Calculated properties

Cl2H2KV (P4/mmm, tetragonal); DFT-PBEsol; magnetic moment: 0.33 μB per atom
CdCoOS (P4/nmm), (101) surface, 10.2 Å film; HISS; magnetic moment: 0.75 μB per atom